Simulation summary

BLYP run on La3RuIn in P63/mmc, (10-10) surface, 6.5 Å film finished: density of states within about 0.2 eV of the Fermi level = 1.179 states/eV per atom
hybrid DFT (HSE06) run on orthorhombic Sn2Ge3SeTe4 in Imm2 finished: theoretical smallest direct gap = 0.321 eV
hybrid DFT (HSE06) run on tetragonal CsAuC2 in P4/mmm finished: theoretical widest gap near the Fermi level = 2.878 eV, theoretical gap between filled and empty levels = 2.878 eV
DFT (r2SCAN) run on ScZnGa5 in P4/mmm, neutral Ga vacancy (12-fold site), 28-atom cell finished: density of states within about 0.4 eV of the Fermi level = 0.332 states/eV per atom
AM05 run on InAl7P3As5 in Cm, neutral As vacancy (site 3 of 5), 48-atom cell finished: net spin moment of the cell = 0.998 μB, largest spin moment on one atom = 0.050 μB
DFT-LDA run on orthorhombic B3P2N in Cmcm (remark: doubtful: it includes the strain energy of another functional's geometry) finished: formation energy = -0.34 eV per atom
PET-OMat-S (machine-learned potential) run on monoclinic Ba3Au2Ge4 in C2/m finished: bulk modulus = 46 GPa
hybrid DFT (HSE06) run on tetragonal Ru2CoAl3(1 0 0) in P4/nmm, 8.3 Å slab finished: work function = 4.79 eV
MACE-MPA-0 (machine-learned potential) run on PdCuSn2 in P-3m1 (remark: without LO-TO splitting) finished: highest zone-center phonon frequency = 198 cm⁻¹
hybrid DFT (HSE06) run on orthorhombic Al4CO4 in Cmc21, Nb substituting for Al (NbAl) (site 3 of 3), Nb doping level: 6.25% finished: theoretical widest gap near the Fermi level = 2.072 eV, theoretical gap between filled and empty levels = 1.823 eV, net spin moment of the cell = 2 μB
TM run on TlYbS2 in R-3m, neutral S vacancy, 28-atom cell, from the pure elements (remark: doubtful: it includes the strain energy of another functional's geometry) finished: formation energy = 0.98 eV
hybrid DFT (HSE06) run on GaAlB2As4 in Amm2, Hg substituting for Ga, 1 in 4 (remark: doubtful) finished: net spin moment of the cell = 0.000 μB, largest spin moment on one atom = 0.000 μB